amorphous 2:1:2 indium-gallium-zinc oxide, O atom (bonded to 1 In, 1 Ga and 1 Zn at 1.84 to 2.05 Å), defect-free, quenched sample 5 by LAK on r2SCAN geometries (remark: such values missed their lab check; a learned potential made the glass) → C_Q (e²qQ/h) of ¹⁷O 5.05 MHz
amorphous In-Ga-Zn oxide (In:Ga:Zn = 1:1:4), O atom (bonded to 1 In and 3 Zn; 3.09 Å from the defect) at an O vacancy (charge 0; the missing O was bonded to 1 In and 3 Zn; nearest metals Zn at 1.5 Å, Zn at 1.6 Å, Zn at 1.6 Å, In at 2.4 Å and Zn at 3.6 Å) by DFT-r2SCAN (remark: such values missed their lab check; a learned potential made the glass) → C_Q (e²qQ/h) of ¹⁷O 1.21 MHz, ηQ 0.78
amorphous In-Ga-Zn oxide (In:Ga:Zn = 1:4:1), O atom (bonded to 2 In and 1 Ga at 1.89 to 2.12 Å), defect-free, quenched sample 3 by LAK on r2SCAN geometries (remark: such values missed their lab check; a learned potential made the glass) → C_Q (e²qQ/h) of ¹⁷O 4.13 MHz
amorphous 3:2:1 indium-gallium-zinc oxide, O atom (bonded to 2 In and 1 Ga at 1.88 to 2.15 Å), defect-free, quenched sample 5 by LAK on r2SCAN geometries (remark: such values missed their lab check; a learned potential made the glass) → C_Q (e²qQ/h) of ¹⁷O 5.24 MHz
amorphous In-Zn mixed oxide with a molar In-to-Zn ratio of 2:1, O atom (bonded to 3 In and 1 Zn at 2.07 to 2.16 Å), defect-free, quenched sample 5 by LAK on r2SCAN geometries (remark: such values missed their lab check; a learned potential made the glass) → C_Q (e²qQ/h) of ¹⁷O -2.03 MHz
amorphous 1:3:6 indium-gallium-zinc oxide, O atom (bonded to 4 Zn; 2.83 Å from the defect) at interstitial H (charge -1; as a hydroxyl; nearest metals Zn at 2.5 Å, Zn at 2.6 Å, In at 2.7 Å, In at 2.8 Å and In at 3.1 Å) by LAK on r2SCAN geometries (remark: such values missed their lab check; a learned potential made the glass; metals trap two of the electrons, and in HSE06 such forms are almost never as stable as charge +1) → C_Q (e²qQ/h) of ¹⁷O 0.74 MHz
amorphous Ga-Zn mixed oxide with a molar Ga-to-Zn ratio of 2:1, O atom (bonded to 2 Ga and 2 Zn; to 1 Ga and 2 Zn without the defect; 3.80 Å from the defect) at an O vacancy with one H 2.5 Å away (charge -1; as H on metal; the missing O was bonded to 2 Ga and 2 Zn; the metals nearest to the vacant site are Zn at 1.6 Å, Ga at 2.1 Å, Ga at 2.2 Å, Zn at 2.4 Å and Ga at 3.6 Å) by LAK on r2SCAN geometries (remark: such values missed their lab check; a learned potential made the glass; metals trap two of the electrons) → C_Q (e²qQ/h) of ¹⁷O -3.09 MHz
amorphous In-Ga-Zn oxide (In:Ga:Zn = 3:1:1), O atom (bonded to 3 In; 3.08 Å from the defect) at interstitial H (charge -1; as a hydroxyl; nearest metals Ga at 2.5 Å, In at 2.6 Å, In at 2.6 Å, Ga at 2.6 Å and In at 3.1 Å) by LAK on r2SCAN geometries (remark: such values missed their lab check; a learned potential made the glass; metals trap two of the electrons, and in HSE06 such forms are almost never as stable as charge +1) → C_Q (e²qQ/h) of ¹⁷O 4.02 MHz